DFT results

Formula & Symmetry & System & Method & Remark & Result \\
\hline
Hf$_5$CuPb$_3$ & P6$_3$/mcm & In$_{Pb}$, 1 of 12 replaced & SG4 & - & density of states within about 0.4 eV of the Fermi energy 0.744 states/eV per atom \\
Sc$_3$SnCN & P$\bar{3}$m1 & S$_{N}$, 1 of 6 replaced & mBEEF & - & density of states within about 0.4 eV of the Fermi energy 0.353 states/eV per atom \\
Ca$_2$Pt$_2$Sn & C2/m & As$_{Sn}$, 1 of 6 replaced & HSE12s & - & density of states within about 0.4 eV of the Fermi energy 0.338 states/eV per atom \\
WAl$_5$ & P6$_3$22 & - & OFR2 & - & density of states within about 0.4 eV of the Fermi energy 0.192 states/eV per atom \\
InGa$_7$N$_7$As & Pm & V$_{N}^{×}$ (site 5 of 7), supercell size: 32 atoms & HSE06 & - & density of states within about 0.4 eV of the Fermi energy 0.096 states/eV per atom \\
Hf3Ti4CN6 & R3m & Sn substituting for Ti (site 3 of 4), 25% Sn & LDA & - & density of states within about 0.4 eV of the Fermi energy 0.304 states/eV per atom \\
Sc$_5$GeTe$_5$ & P$\bar{1}$ & Se$_{Te}$ (site 3 of 3), 1 of 15 replaced & r2SCAN & - & density of states within about 0.4 eV of the Fermi energy 0.302 states/eV per atom \\
Ta$_2$GaC & R3m & - & HSE06 & - & density of states within about 0.4 eV of the Fermi energy 0.254 states/eV per atom \\
A15 Zr$_3$Au & Pm$\bar{3}$n & - & r2SCAN & - & density of states within about 0.4 eV of the Fermi energy 0.944 states/eV per atom \\
NiAgCu$_2$ & P4/mmm & Fe$_{Ni}$, 1 of 8 replaced & PBEsol & - & density of states within about 0.4 eV of the Fermi energy 0.656 states/eV per atom; spin polarisation in the vicinity of the Fermi level -20.82 %; net spin magnetic moment per cell 3.785 Bohr magnetons; maximum atom-resolved spin moment 2.876 Bohr magnetons \\
CrTaC$_2$ & R$\bar{3}$m & Mn$_{Cr}$, 25% Mn substitution & PBEsol+SOC & - & density of states within about 0.4 eV of the Fermi energy 0.514 states/eV per atom; net spin magnetic moment per cell 6.578 Bohr magnetons; maximum atom-resolved spin moment 2.001 Bohr magnetons; maximum absolute site-resolved orbital moment m$_{orb}$ 0.017 Bohr magnetons \\
CaScHf2N4 & Imma & - & PBEsol & - & density of states within about 0.4 eV of the Fermi energy 0.159 states/eV per atom; VRH shear modulus G 164.4 GPa; polycrystalline Young's modulus (Hill) 392.3 GPa; Poisson's ratio ν$_H$ in the Hill approximation 0.193; speed of sound (longitudinal, polycrystalline) 7.059 km/s; S-wave velocity of the polycrystalline material 4.353 km/s \\
Pd$_2$AgZn & Fm$\bar{3}$m & Fe$_{Pd}$, 1 of 16 replaced & PBEsol & - & density of states within about 0.4 eV of the Fermi energy 0.349 states/eV per atom; spin polarisation in the vicinity of the Fermi level -31.90 %; net spin magnetic moment per cell 2.09 Bohr magnetons; maximum atom-resolved spin moment 2.800 Bohr magnetons \\
WSn$_3$S$_4$Se$_4$ & Cm & V$_{S}^{×}$ (site 2 of 3), supercell size: 24 atoms & WC & - & density of states within about 0.4 eV of the Fermi energy 0.384 states/eV per atom \\
YScPt & P31m & Zr$_{Y}$, 1 of 9 replaced & r2SCAN & - & density of states within about 0.4 eV of the Fermi energy 0.885 states/eV per atom \\
Hf$_4$ZnInC$_2$ & P$\bar{6}$m2 & - & r2SCAN+SOC & - & density of states within about 0.4 eV of the Fermi energy 0.438 states/eV per atom \\
BaBi$_4$O$_6$Cl$_2$ & I4/mmm & - & HSE03 & - & density of states within about 0.4 eV of the Fermi energy 0.075 states/eV per atom \\
Pb$_3$GeSe$_6$ & Pm & - & rev-vdW-DF2 & - & density of states within about 0.4 eV of the Fermi energy 0.357 states/eV per atom \\
MgAgSe$_2$O$_6$ & C2/m & Bi$_{Se}$, 1 of 6 replaced & r2SCAN+D3(BJ) & doubtful: the average over energy may be far from the value at the Fermi level itself, and can even change the other way & density of states within about 0.4 eV of the Fermi energy 0.265 states/eV per atom \\
TiPt$_4$Se$_{10}$ & P$\bar{3}$m1 & V$_{Pt}^{×}$ (site 1 of 2), supercell size: 45 atoms & r2SCAN+D3(BJ) & - & density of states within about 0.4 eV of the Fermi energy 0.344 states/eV per atom \\
Pt$_7$Cu & Fm$\bar{3}$m & Sn$_{Cu}$, 25% Sn substitution & PBEsol & doubtful & density of states within about 0.4 eV of the Fermi energy 1.074 states/eV per atom \\
Pt$_8$AgPd$_3$Ge$_4$ & Cm & - & r2SCAN & - & density of states within about 0.4 eV of the Fermi energy 0.316 states/eV per atom; mixing energy relative to Pt$_2$PdGe and Pt$_2$AgGe in the C2/m structure 1.813 meV per atom \\
Nb$_5$Si$_3$ (pentaniobium trisilicide) & Fmmm & Ir$_{Si}$ (10-fold site), 1 of 12 replaced & HSE06 & - & density of states within about 0.4 eV of the Fermi energy 0.335 states/eV per atom \\
TaIr & I4$_1$/amd & Nb$_{Ta}$, 1 of 18 replaced & HSE06 & - & density of states within about 0.4 eV of the Fermi energy 0.384 states/eV per atom \\
Ti2Ru & P4/mmm & neutral Ru vacancy, 24-atom cell & vdW-DF3-opt1 & - & density of states within about 0.4 eV of the Fermi energy 0.983 states/eV per atom \\
RhNi$_3$Al$_4$ & P4/mmm & Co$_{Ni}$ (site 1 of 2), 1 of 12 replaced & N12 & - & density of states within about 0.4 eV of the Fermi energy 0.470 states/eV per atom \\
Ni$_4$CuAl$_3$ & P4/mmm & - & HISS & - & density of states within about 0.4 eV of the Fermi energy 0.293 states/eV per atom \\
Ge$_6$C & C2/m & - & r2SCAN+SOC & - & density of states within about 0.4 eV of the Fermi energy 0.054 states/eV per atom \\
La$_2$Au$_4$GaSi$_3$ & P$\bar{4}$m2 & Ge$_{Si}$ (4-fold site), 1 of 12 replaced & r2SCAN & - & density of states within about 0.4 eV of the Fermi energy 0.341 states/eV per atom \\
ZrTi2SnSe8 & C2/m & - & r2SCAN & - & density of states within about 0.4 eV of the Fermi energy 0.202 states/eV per atom \\
La4SnPb3O4 & I4mm & - & PBEsol & doubtful & density of states within about 0.4 eV of the Fermi energy 0.271 states/eV per atom \\
Pt$_5$In & P$\bar{6}$2m & Co$_{Pt}$ (next to 3 In and 9 Pt), 3.33% Co substitution & r2SCAN+rVV10 & - & density of states within about 0.4 eV of the Fermi energy 0.861 states/eV per atom; spin polarisation in the vicinity of the Fermi level -10.00 %; net spin magnetic moment per cell 3.511 Bohr magnetons; maximum atom-resolved spin moment 2.270 Bohr magnetons \\